Simulation summary

Calculations on leonardsenite (MgAlF<sub>5</sub>·2H<sub>2</sub>O) with r²SCAN yield a conduction-band effective mass along a of 0.53 mₑ, an electron effective mass along [001] of 0.56 mₑ and a m<sub>e</sub>* along b of 0.58 mₑ.